{"compound": "Ru(cyclo-CH2CHCHCHCHCH)* → Ru* + cyclo-CH2CHCHCHCHCH* on Ru(0001)", "method": "harmonic transition-state theory on rev-vdW-DF2", "remark": "this method missed its lab check on barriers; the path may rise further; only an estimate, as no saddle converged", "log10 of the forward rate coefficient in s⁻¹ at 200 °C": 4.3, "log10 of the forward rate coefficient in s⁻¹ at 300 °C": 5.7, "log10 of the forward rate coefficient in s⁻¹ at 400 °C": 6.7, "log10 of the reverse rate constant in s⁻¹ at 300 °C, per site at unit coverages": 1.4}
{"compound": "elementary step Mo(CH2CCH2)* + * → Mo* + CH2CCH2* on Mo(111)", "method": "harmonic transition-state theory on optB88-vdW//rev-vdW-DF2", "remark": "the same calculation in rev-vdW-DF2 missed its lab check on barriers; the saddle has no imaginary mode on a rigid slab", "log10 of the forward rate coefficient in s⁻¹ at 200 °C": 6.7, "log10 of the forward rate coefficient in s⁻¹ at 300 °C": 7.9, "log10 of the forward rate coefficient in s⁻¹ at 400 °C": 8.7, "log10 of the reverse rate constant in s⁻¹ at 300 °C, per site at unit coverages": 8.6}